First-principles data

formula  case  functional  remark  height of the middle anion above the metals' mean at s = 2.11 Å [Å]  height of the middle anion above the metals' mean at s = 2.4 Å [Å]
single-layer In2S3 with an α-In2Se3-type structure  at +4% biaxial strain, uniform polarization reversal at fixed lattice, starting with the fourfold metal below and sixfold above, s is the path length over all atoms  r2SCAN+rVV10  not checked against measurements  0.08  0.00